Calculated properties

Formula  System  Method  Remark  Result
Hf₀.₅Zr₀.₅O₂:Bi (12.5 cat%) in the monoclinic P21/c phase with compensating V_O on 3.12% of sites  fully relaxed Hf₁₄Zr₁₄Bi₄O₆₂ supercell, one special quasi-random structure  HSE06 on r2SCAN+rVV10 geometries  not checked against measurements  HOMO energy relative to the polar Pca2_1 phase, anion-aligned 0.16 eV; lowest unoccupied level relative to that of the polar Pca21 phase, aligned at the anions 0.11 eV
RuO₄ adsorbate on a clean bixbyite Y₂O₃(111) slab  associative (non-dissociative) adsorption at 0.52 nm⁻²  rev-vdW-DF2//r2SCAN+rVV10  not checked against measurements; its spin isn't that in which it was relaxed; the gap nearly closes, so it's sensitive to the cell and method  adsorption energy, negative when adsorption is favourable -1.41 eV
InGaZnO₄ with an amorphous structure  Ga atom (bonded to 4 O; 3.16 Å from the defect) at an O vacancy holding one H (charge +1; as H on metal; the missing O was bonded to 3 In and 1 Ga; nearest metals In at 1.9 Å, In at 2.1 Å, Ga at 2.4 Å, In at 2.4 Å and Ga at 3.3 Å)  HSE06 on r2SCAN geometries  such values missed their lab check; a learned potential made the glass; includes a lasting rearrangement of the glass; the sign means little, as η is near 1  ⁷¹Ga QCC (C_Q) 23.0 MHz
non-crystalline SiO₂ with 4.1 surface OH groups per square nanometer  H2O adsorbed on a full inhibitor layer of methanesulfonic acid (bound by MeSO3H + OH* → CH3SO3* + H2O; 3.4 per nm²), A = 1.45 nm², P = 10 Pa  transition-state theory on optB88-vdW//r2SCAN+rVV10  r2SCAN+rVV10 missed its lab check on layers' densities and losses; one patch of a glass that a learned potential made; the slab has a lower form  log10 of the equilibrium fractional coverage by the intact molecule at 250 °C, ignoring reactions -5.6
2-atom Ru cluster on chlorinated monoclinic HfO2(-111), with 2.3 terminal Cl and 6.9 bridging Cl per nm²  lowest-energy isomer located, incl. any surface reaction  PBEsol  the same calculation in r2SCAN+rVV10 missed its lab check; may include a change of the surface itself; it reacts with the surface, and a lower structure may well be missing  average adatom–adatom binding energy per atom of the cluster, isolated-adatom reference (positive = attractive) -0.03 eV; E_form per atom (vs. bulk metal) 3.00 eV; cluster binding energy per atom with respect to atoms in vacuum (> 0 if bound) 4.76 eV
Cl-Si(100) surface (2×1, 1 Cl on each dimer atom)  etch step (*O)(*Si)(*SiCl)SiCl + HCl(g) → (*Si)(*SiCl)SiCl2···*OH (HCl adding across the Si-O back bond; O inserted in one of its back bonds), cell area 1.18 nm²  transition-state theory on rev-vdW-DF2//r2SCAN+rVV10  r2SCAN+rVV10 missed its lab check on barriers  log₁₀ of the barrier-crossing rate (s⁻¹ per free site) from the gas phase at 25 °C and 1 Torr -15.5; log₁₀ of the barrier-crossing rate (s⁻¹ per free site) from the gas phase at 250 °C and 1 Torr -7.8; log₁₀ of the barrier-crossing rate (s⁻¹ per free site) from the gas phase at 600 °C and 1 Torr -3.6; log10 of the forward rate constant (s⁻¹) at 25 °C, starting from the adsorbed reactant -9.1
amorphous indium gallium oxide with an atomic In:Ga ratio of 2:1  O atom (neighbours Ga at 1.86 Å (which has 3 O), In at 2.09 Å (6 O), In at 2.29 Å (5 O), In at 2.37 Å (6 O); 2.78 Å from the defect) at an O vacancy (charge +1; the missing O was bonded to 1 In and 2 Ga; nearest metals Ga at 1.8 Å, Ga at 2.1 Å, In at 2.3 Å, In at 3.1 Å and In at 3.5 Å)  LAK on r2SCAN geometries  a learned potential made the glass; it may ionize in a larger cell; this form is never the stable one in HSE06  integrated s spin density within the atom's PAW sphere 0.006 electrons; α minus β p-electron population in the atom's PAW sphere 0.059 electrons
clean Ru(0001) vs. SiOCH modelled as methylated a-SiO₂ with 2.8 Si-CH₃/nm² and 1.4 OH/nm²  initial uptake of tricarbonyl(2,3-dimethylbutadiene)ruthenium after the inhibitor aniline (100 Pa; a full layer wherever it stays), partial pressure of the precursor: 10 Pa  transition-state theory on rev-vdW-DF2//r2SCAN+rVV10 (no better than guessing on published processes)  this method missed its lab check on sticking probabilities; first steps on ideal surfaces, not a film's selectivity; one patch of a glass that a learned potential made; the limits are for a further step that takes 1 s or no time; the slab may have a lower form; this approach missed its lab check on selectivity; uptake on Ru(0001) may be too high; uptake on SiOCH is rough  minimum log10 ratio of the uptake rate on Ru(0001) to that on SiOCH at 250 °C 12.6; minimum log10 ratio of the uptake rate on Ru(0001) to that on SiOCH at 350 °C 11.6; upper limit of the log10 uptake-rate ratio Ru(0001)/SiOCH at 250 °C 15.0; upper limit of the log10 uptake-rate ratio Ru(0001)/SiOCH at 350 °C 14.0